Relaxed structures from a DFT study of the reaction Br* + H* → HBr(g) (recombinative desorption) at facing atoms of two dimer rows (Ge-Br and Sn-H) on otherwise H-covered Ge(001)-2×1

They can include metastable forms and reference structures, such as a clean host or a free molecule. Learned potentials proposed many of the starting structures, and made any amorphous part.

A slab (BrGe111H47Sn), relaxed in r2SCAN+rVV10 with the first 64 atoms held:
160
Lattice="16.001 0 0 0 16.001 0 0 0 25" pbc="T T F"
H 2 0.829 6
H 6 0.829 6
H 10.001 0.829 6
H 14.001 0.829 6
H 2 3.171 6
H 6 3.171 6
H 10.001 3.171 6
H 14.001 3.171 6
H 2 4.829 6
H 6 4.829 6
H 10.001 4.829 6
H 14.001 4.829 6
H 2 7.171 6
H 6 7.171 6
H 10.001 7.171 6
H 14.001 7.171 6
H 2 8.83 6
H 6 8.83 6
H 10.001 8.83 6
H 14.001 8.83 6
H 2 11.172 6
H 6 11.172 6
H 10.001 11.172 6
H 14.001 11.172 6
H 2 12.83 6
H 6 12.83 6
H 10.001 12.83 6
H 14.001 12.83 6
H 2 15.172 6
H 6 15.172 6
H 10.001 15.172 6
H 14.001 15.172 6
Ge 2 2 7
Ge 6 2 7
Ge 10.001 2 7
Ge 14.001 2 7
Ge 2 6 7
Ge 6 6 7
Ge 10.001 6 7
Ge 14.001 6 7
Ge 2 10.001 7
Ge 6 10.001 7
Ge 10.001 10.001 7
Ge 14.001 10.001 7
Ge 2 14.001 7
Ge 6 14.001 7
Ge 10.001 14.001 7
Ge 14.001 14.001 7
Ge 0 2 8.414
Ge 4 2 8.414
Ge 8.001 2 8.414
Ge 12.001 2 8.414
Ge 0 6 8.414
Ge 4 6 8.414
Ge 8.001 6 8.414
Ge 12.001 6 8.414
Ge 0 10.001 8.414
Ge 4 10.001 8.414
Ge 8.001 10.001 8.414
Ge 12.001 10.001 8.414
Ge 0 14.001 8.414
Ge 4 14.001 8.414
Ge 8.001 14.001 8.414
Ge 12.001 14.001 8.414
Ge 4.032 0 9.822
Ge 7.97 0 9.821
Ge 12.03 0 9.822
Ge 15.966 0 9.819
Ge 4.025 4 9.823
Ge 7.971 3.999 9.819
Ge 12.032 3.999 9.82
Ge 15.972 4.001 9.824
Ge 4.03 8 9.825
Ge 7.967 8.001 9.825
Ge 12.036 8 9.823
Ge 15.976 8.001 9.829
Ge 4.025 12 9.823
Ge 7.971 12.002 9.819
Ge 12.032 12.002 9.82
Ge 15.972 12 9.823
Ge 1.996 0 11.141
Ge 10 0 11.15
Ge 10.002 3.998 11.147
Ge 10.003 8.001 11.147
Ge 10.002 12.003 11.147
Ge 1.997 4.01 11.161
Ge 2.007 8 11.165
Ge 1.997 11.991 11.161
Ge 6.002 0 11.318
Ge 13.998 0 11.319
Ge 6.001 3.99 11.308
Ge 13.999 3.996 11.315
Ge 5.997 8 11.326
Ge 14.004 8 11.325
Ge 6.001 12.01 11.308
Ge 13.999 12.005 11.314
Ge 1.996 1.997 12.506
Ge 9.999 2 12.514
Ge 2.007 6.008 12.541
Ge 10.008 6 12.511
Ge 2.007 9.993 12.541
Ge 10.008 10.001 12.511
Ge 1.996 14.004 12.506
Ge 9.999 14.001 12.513
Ge 6 1.997 12.781
Ge 13.998 1.999 12.78
Ge 6 5.983 12.769
Ge 14.002 5.991 12.778
Ge 6 10.018 12.769
Ge 14.003 10.01 12.778
Ge 6 14.004 12.781
Ge 13.998 14.001 12.78
Ge 0.115 1.998 14.068
Ge 3.878 1.978 14.062
Ge 8.117 2.001 14.073
Ge 11.882 2 14.072
Ge 3.909 5.934 14.084
Ge 0.106 5.999 14.082
Ge 8.111 5.97 14.056
Ge 11.89 5.994 14.074
Ge 0.106 10.002 14.082
Ge 8.111 10.032 14.056
Ge 11.89 10.008 14.074
Ge 3.909 10.066 14.084
Ge 0.115 14.003 14.068
Ge 3.878 14.023 14.062
Ge 8.117 14.001 14.073
Ge 11.882 14.001 14.072
Ge 0.748 0 15.332
Ge 3.242 0 15.332
Ge 8.752 0 15.333
Ge 11.247 0 15.334
Ge 0.751 3.992 15.334
Ge 3.247 3.953 15.332
Ge 8.755 3.994 15.344
Ge 11.249 3.998 15.339
Ge 8.766 8.001 15.262
Ge 11.272 8.001 15.331
Ge 0.751 12.009 15.334
Ge 3.247 12.047 15.332
Ge 8.755 12.007 15.344
Ge 11.249 12.003 15.339
Ge 0.613 8 15.392
Sn 3.278 8 15.553
H 0.21 -0.001 16.773
H 3.785 0.001 16.77
H 8.216 -0.001 16.775
H 11.784 0 16.775
H 0.218 3.982 16.777
H 3.785 3.959 16.773
H 8.209 4.005 16.78
H 11.787 3.999 16.779
H 11.748 8.001 16.791
H 15.921 8.001 16.765
H 0.219 12.017 16.777
H 3.786 12.042 16.773
H 8.208 11.995 16.779
H 11.787 12.004 16.779
H 3.875 8.001 17.163
Br 7.909 8 17.45

A slab (Ge111H46Sn), relaxed in r2SCAN+rVV10 with the first 64 atoms held:
158
Lattice="16.001 0 0 0 16.001 0 0 0 25" pbc="T T F"
H 2 0.829 6
H 6 0.829 6
H 10.001 0.829 6
H 14.001 0.829 6
H 2 3.171 6
H 6 3.171 6
H 10.001 3.171 6
H 14.001 3.171 6
H 2 4.829 6
H 6 4.829 6
H 10.001 4.829 6
H 14.001 4.829 6
H 2 7.171 6
H 6 7.171 6
H 10.001 7.171 6
H 14.001 7.171 6
H 2 8.83 6
H 6 8.83 6
H 10.001 8.83 6
H 14.001 8.83 6
H 2 11.172 6
H 6 11.172 6
H 10.001 11.172 6
H 14.001 11.172 6
H 2 12.83 6
H 6 12.83 6
H 10.001 12.83 6
H 14.001 12.83 6
H 2 15.172 6
H 6 15.172 6
H 10.001 15.172 6
H 14.001 15.172 6
Ge 2 2 7
Ge 6 2 7
Ge 10.001 2 7
Ge 14.001 2 7
Ge 2 6 7
Ge 6 6 7
Ge 10.001 6 7
Ge 14.001 6 7
Ge 2 10.001 7
Ge 6 10.001 7
Ge 10.001 10.001 7
Ge 14.001 10.001 7
Ge 2 14.001 7
Ge 6 14.001 7
Ge 10.001 14.001 7
Ge 14.001 14.001 7
Ge 0 2 8.414
Ge 4 2 8.414
Ge 8.001 2 8.414
Ge 12.001 2 8.414
Ge 0 6 8.414
Ge 4 6 8.414
Ge 8.001 6 8.414
Ge 12.001 6 8.414
Ge 0 10.001 8.414
Ge 4 10.001 8.414
Ge 8.001 10.001 8.414
Ge 12.001 10.001 8.414
Ge 0 14.001 8.414
Ge 4 14.001 8.414
Ge 8.001 14.001 8.414
Ge 12.001 14.001 8.414
Ge 4.035 0 9.821
Ge 7.971 0 9.819
Ge 12.023 0 9.819
Ge 15.956 0 9.819
Ge 4.041 4.005 9.829
Ge 7.987 3.997 9.816
Ge 12.018 3.999 9.819
Ge 15.962 4.007 9.83
Ge 4.047 8 9.824
Ge 7.978 8.001 9.825
Ge 12.02 8 9.82
Ge 15.954 8.001 9.828
Ge 4.041 11.996 9.829
Ge 7.987 12.004 9.816
Ge 12.019 12.002 9.819
Ge 15.962 11.995 9.829
Ge 1.992 0 11.128
Ge 2.004 8.001 11.138
Ge 9.997 0 11.152
Ge 2.006 3.997 11.159
Ge 10 4.014 11.168
Ge 10.002 8.001 11.163
Ge 2.005 12.005 11.158
Ge 10 11.988 11.168
Ge 6.003 0 11.316
Ge 13.988 0 11.317
Ge 6.023 3.989 11.308
Ge 13.983 3.994 11.313
Ge 6.005 8.001 11.328
Ge 13.984 8.001 11.324
Ge 6.023 12.011 11.309
Ge 13.983 12.007 11.312
Ge 1.991 1.988 12.509
Ge 9.994 2.001 12.51
Ge 1.974 6.025 12.538
Ge 9.983 6.012 12.538
Ge 1.976 9.977 12.537
Ge 9.983 9.989 12.538
Ge 1.991 14.013 12.509
Ge 9.994 14 12.51
Ge 6.02 1.996 12.779
Ge 13.972 1.998 12.778
Ge 6.111 5.983 12.769
Ge 13.932 5.989 12.771
Ge 6.111 10.018 12.77
Ge 13.932 10.012 12.772
Ge 6.02 14.005 12.779
Ge 13.972 14.003 12.778
Ge 3.886 1.962 14.049
Ge 3.983 5.838 14.021
Ge 3.982 10.162 14.021
Ge 3.886 14.038 14.049
Ge 0.096 1.988 14.054
Ge 8.124 2.012 14.083
Ge 11.865 2.007 14.079
Ge 0.042 5.969 14.063
Ge 11.85 6.038 14.107
Ge 0.043 10.032 14.062
Ge 11.85 9.962 14.107
Ge 0.097 14.013 14.054
Ge 8.124 13.988 14.083
Ge 11.865 13.994 14.08
Ge 8.158 6.134 14.16
Ge 8.159 9.868 14.16
Sn 3.139 7.999 15.161
Ge 0.741 0 15.331
Ge 3.235 0 15.334
Ge 8.745 0 15.332
Ge 11.242 0 15.332
Ge 3.217 3.926 15.32
Ge 0.726 3.983 15.325
Ge 8.731 4.039 15.314
Ge 11.23 4.011 15.329
Ge 0.727 12.018 15.326
Ge 8.731 11.962 15.314
Ge 11.23 11.99 15.329
Ge 3.218 12.075 15.32
Ge 0.468 8.001 15.351
Ge 11.123 8.001 15.398
Ge 8.571 8 15.804
H 3.779 3.979 16.75
H 11.889 8.002 16.742
H 3.779 12.024 16.75
H 0.202 -0.001 16.772
H 3.778 0 16.773
H 8.214 -0.001 16.776
H 11.778 0.001 16.774
H 0.214 3.984 16.776
H 8.223 3.98 16.767
H 11.77 3.986 16.77
H 15.998 8.002 16.811
H 0.214 12.015 16.776
H 8.223 12.02 16.767
H 11.771 12.016 16.77

A slab (Ge111H46Sn), relaxed in r2SCAN+rVV10 with the first 64 atoms held:
158
Lattice="16.001 0 0 0 16.001 0 0 0 25" pbc="T T F"
H 2 0.829 6
H 6 0.829 6
H 10.001 0.829 6
H 14.001 0.829 6
H 2 3.171 6
H 6 3.171 6
H 10.001 3.171 6
H 14.001 3.171 6
H 2 4.829 6
H 6 4.829 6
H 10.001 4.829 6
H 14.001 4.829 6
H 2 7.171 6
H 6 7.171 6
H 10.001 7.171 6
H 14.001 7.171 6
H 2 8.83 6
H 6 8.83 6
H 10.001 8.83 6
H 14.001 8.83 6
H 2 11.172 6
H 6 11.172 6
H 10.001 11.172 6
H 14.001 11.172 6
H 2 12.83 6
H 6 12.83 6
H 10.001 12.83 6
H 14.001 12.83 6
H 2 15.172 6
H 6 15.172 6
H 10.001 15.172 6
H 14.001 15.172 6
Ge 2 2 7
Ge 6 2 7
Ge 10.001 2 7
Ge 14.001 2 7
Ge 2 6 7
Ge 6 6 7
Ge 10.001 6 7
Ge 14.001 6 7
Ge 2 10.001 7
Ge 6 10.001 7
Ge 10.001 10.001 7
Ge 14.001 10.001 7
Ge 2 14.001 7
Ge 6 14.001 7
Ge 10.001 14.001 7
Ge 14.001 14.001 7
Ge 0 2 8.414
Ge 4 2 8.414
Ge 8.001 2 8.414
Ge 12.001 2 8.414
Ge 0 6 8.414
Ge 4 6 8.414
Ge 8.001 6 8.414
Ge 12.001 6 8.414
Ge 0 10.001 8.414
Ge 4 10.001 8.414
Ge 8.001 10.001 8.414
Ge 12.001 10.001 8.414
Ge 0 14.001 8.414
Ge 4 14.001 8.414
Ge 8.001 14.001 8.414
Ge 12.001 14.001 8.414
Ge 4.03 0 9.819
Ge 7.966 0 9.821
Ge 12.04 0 9.822
Ge 15.974 0 9.817
Ge 4.013 4 9.822
Ge 7.956 4.002 9.823
Ge 12.038 4.006 9.828
Ge 15.983 4.001 9.824
Ge 4.023 8 9.823
Ge 7.952 8.001 9.823
Ge 12.059 8 9.818
Ge 15.988 8.001 9.824
Ge 4.013 12.001 9.822
Ge 7.956 11.999 9.823
Ge 12.038 11.995 9.829
Ge 15.983 12 9.824
Ge 2 0 11.144
Ge 10.004 0 11.137
Ge 9.988 3.989 11.148
Ge 10.008 8.001 11.115
Ge 9.988 12.013 11.148
Ge 2 4.024 11.179
Ge 2.006 8 11.172
Ge 2 11.976 11.18
Ge 6.001 0 11.316
Ge 14.009 0 11.317
Ge 5.985 3.992 11.31
Ge 14.014 3.997 11.315
Ge 5.989 8 11.326
Ge 14.022 8 11.324
Ge 5.985 12.009 11.31
Ge 14.014 12.004 11.316
Ge 2.002 1.999 12.504
Ge 10.004 1.992 12.514
Ge 10.043 6.023 12.505
Ge 10.045 9.978 12.505
Ge 2.002 14.002 12.504
Ge 10.004 14.01 12.515
Ge 2.027 6.022 12.563
Ge 2.027 9.979 12.563
Ge 5.982 1.997 12.777
Ge 14.024 1.998 12.778
Ge 5.911 5.987 12.771
Ge 14.065 5.992 12.776
Ge 5.912 10.015 12.771
Ge 14.066 10.009 12.775
Ge 5.982 14.004 12.777
Ge 14.025 14.003 12.778
Ge 8.051 5.926 14.021
Ge 8.051 10.075 14.02
Ge 0.132 2.006 14.077
Ge 3.874 1.995 14.072
Ge 8.11 1.988 14.059
Ge 11.9 1.991 14.058
Ge 0.143 6.041 14.115
Ge 11.945 5.974 14.054
Ge 0.143 9.96 14.115
Ge 11.947 10.027 14.055
Ge 0.132 13.995 14.076
Ge 3.874 14.006 14.072
Ge 8.11 14.013 14.059
Ge 11.901 14.01 14.058
Ge 3.872 6.09 14.17
Ge 3.872 9.911 14.171
Ge 8.87 8.001 14.95
Ge 0.756 0 15.331
Ge 3.251 0 15.329
Ge 8.759 0 15.335
Ge 11.255 0 15.331
Ge 0.772 4.008 15.328
Ge 3.272 4.005 15.305
Ge 8.787 3.979 15.317
Ge 11.276 3.992 15.323
Ge 11.356 8.001 15.288
Ge 0.772 11.993 15.328
Ge 3.272 11.996 15.305
Ge 8.788 12.022 15.317
Ge 11.277 12.009 15.323
Ge 0.748 8 15.46
Sn 3.462 8.001 16.043
H 8.221 4.038 16.745
H 15.845 8 16.716
H 8.223 11.96 16.745
H 0.218 -0.001 16.772
H 3.789 0 16.77
H 8.224 0 16.777
H 11.792 0.001 16.772
H 0.237 3.975 16.771
H 3.781 3.951 16.758
H 11.793 4.005 16.771
H 11.664 8 16.793
H 0.236 12.024 16.77
H 11.793 11.998 16.771
H 3.781 12.052 16.758

A slab (Ge111H48Sn), relaxed in r2SCAN+rVV10 with the first 64 atoms held:
160
Lattice="16.001 0 0 0 16.001 0 0 0 25" pbc="T T F"
H 2 0.829 6
H 6 0.829 6
H 10.001 0.829 6
H 14.001 0.829 6
H 2 3.171 6
H 6 3.171 6
H 10.001 3.171 6
H 14.001 3.171 6
H 2 4.829 6
H 6 4.829 6
H 10.001 4.829 6
H 14.001 4.829 6
H 2 7.171 6
H 6 7.171 6
H 10.001 7.171 6
H 14.001 7.171 6
H 2 8.83 6
H 6 8.83 6
H 10.001 8.83 6
H 14.001 8.83 6
H 2 11.172 6
H 6 11.172 6
H 10.001 11.172 6
H 14.001 11.172 6
H 2 12.83 6
H 6 12.83 6
H 10.001 12.83 6
H 14.001 12.83 6
H 2 15.172 6
H 6 15.172 6
H 10.001 15.172 6
H 14.001 15.172 6
Ge 2 2 7
Ge 6 2 7
Ge 10.001 2 7
Ge 14.001 2 7
Ge 2 6 7
Ge 6 6 7
Ge 10.001 6 7
Ge 14.001 6 7
Ge 2 10.001 7
Ge 6 10.001 7
Ge 10.001 10.001 7
Ge 14.001 10.001 7
Ge 2 14.001 7
Ge 6 14.001 7
Ge 10.001 14.001 7
Ge 14.001 14.001 7
Ge 0 2 8.414
Ge 4 2 8.414
Ge 8.001 2 8.414
Ge 12.001 2 8.414
Ge 0 6 8.414
Ge 4 6 8.414
Ge 8.001 6 8.414
Ge 12.001 6 8.414
Ge 0 10.001 8.414
Ge 4 10.001 8.414
Ge 8.001 10.001 8.414
Ge 12.001 10.001 8.414
Ge 0 14.001 8.414
Ge 4 14.001 8.414
Ge 8.001 14.001 8.414
Ge 12.001 14.001 8.414
Ge 4.032 0 9.821
Ge 7.97 0 9.821
Ge 12.03 0 9.821
Ge 15.965 0 9.819
Ge 4.027 4.001 9.825
Ge 7.972 3.999 9.819
Ge 12.031 3.999 9.82
Ge 15.971 4.001 9.823
Ge 4.032 8 9.825
Ge 7.968 8.001 9.825
Ge 12.034 8 9.823
Ge 15.975 8.001 9.829
Ge 4.027 12 9.825
Ge 7.972 12.003 9.819
Ge 12.031 12.002 9.82
Ge 15.971 12 9.823
Ge 1.996 0 11.14
Ge 10 0 11.148
Ge 10.001 4 11.148
Ge 10.002 8.001 11.148
Ge 10.001 12.001 11.148
Ge 1.997 4.01 11.16
Ge 2.007 8.001 11.162
Ge 1.997 11.991 11.16
Ge 6.002 0 11.317
Ge 13.998 0 11.318
Ge 6.004 3.994 11.312
Ge 13.998 3.997 11.314
Ge 5.998 8 11.327
Ge 14.003 8.001 11.322
Ge 6.004 12.007 11.312
Ge 13.998 12.004 11.314
Ge 1.996 1.997 12.505
Ge 9.999 2 12.511
Ge 2.006 6.007 12.539
Ge 10.003 6 12.51
Ge 2.006 9.994 12.539
Ge 10.003 10.001 12.51
Ge 1.996 14.004 12.505
Ge 9.999 14.001 12.511
Ge 6.001 1.997 12.779
Ge 13.998 1.999 12.778
Ge 6.012 5.986 12.775
Ge 13.998 5.993 12.776
Ge 6.012 10.015 12.775
Ge 13.998 10.008 12.777
Ge 6.001 14.004 12.779
Ge 13.998 14.002 12.778
Ge 0.114 1.997 14.066
Ge 3.879 1.978 14.061
Ge 8.118 2 14.071
Ge 11.882 2 14.07
Ge 3.911 5.933 14.077
Ge 0.104 5.998 14.079
Ge 8.123 5.998 14.07
Ge 11.884 5.998 14.07
Ge 0.104 10.003 14.079
Ge 8.123 10.003 14.07
Ge 11.884 10.002 14.07
Ge 3.911 10.068 14.077
Ge 0.114 14.004 14.066
Ge 3.879 14.023 14.061
Ge 8.118 14.001 14.071
Ge 11.882 14.001 14.07
Ge 0.747 0 15.331
Ge 3.241 0 15.33
Ge 8.753 0 15.332
Ge 11.248 0 15.331
Ge 0.75 3.993 15.332
Ge 3.246 3.954 15.328
Ge 8.755 3.999 15.333
Ge 11.25 3.999 15.332
Ge 8.754 8.001 15.329
Ge 11.25 8 15.329
Ge 0.75 12.008 15.332
Ge 3.246 12.047 15.328
Ge 8.755 12.002 15.333
Ge 11.25 12.002 15.332
Ge 0.608 8 15.389
Sn 3.271 8 15.541
H 0.21 -0.001 16.772
H 3.784 0.001 16.769
H 8.217 -0.001 16.774
H 11.784 0.001 16.773
H 0.219 3.983 16.776
H 3.784 3.962 16.77
H 8.218 4 16.775
H 11.787 3.999 16.774
H 8.218 8 16.771
H 11.785 8.001 16.771
H 15.924 8 16.767
H 0.219 12.017 16.776
H 3.783 12.041 16.77
H 8.218 12 16.775
H 11.786 12.003 16.774
H 3.882 8.001 17.149

A slab (Ge111H46Sn), relaxed in r2SCAN+rVV10 with the first 64 atoms held:
158
Lattice="16.001 0 0 0 16.001 0 0 0 25" pbc="T T F"
H 2 0.829 6
H 6 0.829 6
H 10.001 0.829 6
H 14.001 0.829 6
H 2 3.171 6
H 6 3.171 6
H 10.001 3.171 6
H 14.001 3.171 6
H 2 4.829 6
H 6 4.829 6
H 10.001 4.829 6
H 14.001 4.829 6
H 2 7.171 6
H 6 7.171 6
H 10.001 7.171 6
H 14.001 7.171 6
H 2 8.83 6
H 6 8.83 6
H 10.001 8.83 6
H 14.001 8.83 6
H 2 11.172 6
H 6 11.172 6
H 10.001 11.172 6
H 14.001 11.172 6
H 2 12.83 6
H 6 12.83 6
H 10.001 12.83 6
H 14.001 12.83 6
H 2 15.172 6
H 6 15.172 6
H 10.001 15.172 6
H 14.001 15.172 6
Ge 2 2 7
Ge 6 2 7
Ge 10.001 2 7
Ge 14.001 2 7
Ge 2 6 7
Ge 6 6 7
Ge 10.001 6 7
Ge 14.001 6 7
Ge 2 10.001 7
Ge 6 10.001 7
Ge 10.001 10.001 7
Ge 14.001 10.001 7
Ge 2 14.001 7
Ge 6 14.001 7
Ge 10.001 14.001 7
Ge 14.001 14.001 7
Ge 0 2 8.414
Ge 4 2 8.414
Ge 8.001 2 8.414
Ge 12.001 2 8.414
Ge 0 6 8.414
Ge 4 6 8.414
Ge 8.001 6 8.414
Ge 12.001 6 8.414
Ge 0 10.001 8.414
Ge 4 10.001 8.414
Ge 8.001 10.001 8.414
Ge 12.001 10.001 8.414
Ge 0 14.001 8.414
Ge 4 14.001 8.414
Ge 8.001 14.001 8.414
Ge 12.001 14.001 8.414
Ge 4.031 0 9.82
Ge 7.969 0 9.819
Ge 12.032 0 9.821
Ge 15.965 0 9.818
Ge 4.026 4.002 9.826
Ge 7.972 3.999 9.82
Ge 12.03 4 9.82
Ge 15.973 4.002 9.825
Ge 4.033 8 9.825
Ge 7.966 8.001 9.825
Ge 12.036 8 9.823
Ge 15.973 8.001 9.829
Ge 4.026 11.999 9.826
Ge 7.972 12.002 9.82
Ge 12.031 12.001 9.82
Ge 15.973 11.999 9.824
Ge 1.995 0 11.137
Ge 10 0 11.144
Ge 10 8.001 11.148
Ge 2 4.01 11.166
Ge 9.999 3.999 11.152
Ge 2.008 8.001 11.162
Ge 2 11.99 11.166
Ge 9.999 12.002 11.152
Ge 6.002 0 11.313
Ge 13.999 0 11.318
Ge 6.004 3.99 11.31
Ge 13.998 3.994 11.312
Ge 5.998 8 11.328
Ge 14.002 8.001 11.326
Ge 6.004 12.01 11.31
Ge 13.999 12.007 11.312
Ge 1.996 1.994 12.505
Ge 10 1.997 12.509
Ge 1.999 6.017 12.547
Ge 10.011 6.008 12.517
Ge 2 9.984 12.547
Ge 10.011 9.993 12.517
Ge 1.996 14.007 12.504
Ge 10 14.004 12.509
Ge 6 1.995 12.777
Ge 13.999 1.999 12.779
Ge 6.008 5.985 12.773
Ge 13.999 5.988 12.774
Ge 6.008 10.015 12.774
Ge 14 10.013 12.774
Ge 6 14.006 12.777
Ge 13.999 14.002 12.779
Ge 0.115 1.997 14.066
Ge 3.879 1.975 14.058
Ge 8.117 1.996 14.067
Ge 11.882 1.998 14.068
Ge 3.916 5.947 14.084
Ge 0.096 5.998 14.086
Ge 8.112 6.003 14.075
Ge 11.893 5.996 14.076
Ge 0.096 10.004 14.086
Ge 8.113 9.998 14.074
Ge 11.894 10.005 14.076
Ge 3.917 10.054 14.085
Ge 0.115 14.004 14.066
Ge 3.879 14.026 14.057
Ge 8.117 14.005 14.067
Ge 11.882 14.003 14.068
Ge 0.749 0 15.332
Ge 3.243 0 15.331
Ge 8.752 0 15.332
Ge 11.247 0 15.331
Ge 0.754 3.991 15.331
Ge 3.25 3.956 15.317
Ge 8.752 3.997 15.323
Ge 11.247 3.996 15.33
Ge 11.262 8 15.331
Ge 0.754 12.01 15.331
Ge 3.25 12.045 15.317
Ge 8.752 12.004 15.323
Ge 11.247 12.004 15.33
Ge 0.594 8 15.396
Ge 8.745 8 15.362
Sn 3.288 8 15.616
H 0.21 -0.001 16.773
H 3.786 0 16.77
H 8.216 -0.001 16.774
H 11.784 0.001 16.773
H 0.227 3.978 16.776
H 3.787 3.956 16.759
H 8.215 3.992 16.764
H 11.78 3.993 16.773
H 11.816 8.001 16.767
H 15.881 8 16.759
H 0.228 12.022 16.777
H 3.787 12.048 16.759
H 8.215 12.007 16.764
H 11.78 12.009 16.773
